Computed values

InPdTi [P-62m], (10-10) facet, 11.0 Å film / PBEsol / surface energy 1.6 J/m²
NbSe2IBr [P-1], sheet, 2 layers / HSE12s / electron affinity 3.9 eV
Zr2C [P-3m1], neutral Zr interstitial, 27-atom cell / TM / density of states within about 0.4 eV of the Fermi level 0.852 states/eV per atom
Zn4La3Mg [R-3m] / PBEsol / volume 24 Å³ per atom
Ag2BaF8 [I422] / HSE06 / lattice constant a 5.828 Å / lattice constant c 11.96 Å
InScLa2O6 [P21/c], (010) facet, 11.3 Å film / r2SCAN+D3(BJ)-ATM / surface energy 1.4 J/m²
Ag3KTe2 [C2/m] / r2SCAN / formation energy -0.5 eV per atom
AuV8Ta3 [P3m1], Sc(Ta) center (next to 3 Au, 1 Ta and 12 V), 11.1% Sc / OFR2 / density of states within about 0.4 eV of the Fermi level 1.002 states/eV per atom
SrCuZn3 [Cmcm], (100) surface, 9.0 Å film / HSE06 / density of states within about 0.2 eV of the Fermi level 0.453 states/eV per atom
AuAg3S2 [Ibam], (010) facet, 12.7 Å film / r2SCAN+D3(BJ)-ATM / surface energy 0.4 J/m²
TaLaBa2O6 [R-3], Bi(Ba) center, 1 in 6 / r2SCAN / substitution energy 6.1 eV
RhPoBr [C2/m], ultrathin sheet, 2 layers / rVV10 / ionization energy 5.0 eV